Simulation summary

Calculations on Fe₅Co₂ (space group Fmmm, no. 69) (-1.2% (001) biaxial strain) with PBE yield a unit cell dimension a of 2.803 Å, a lattice parameter b of 3.981 Å, a cell parameter along the c axis of 28.39 Å, a volumetric mass density of 8.325 g/cc, an average nearest-neighbour interatomic distance of 2.434 Å and a minimum first-shell distance around Fe of 2.434 Å.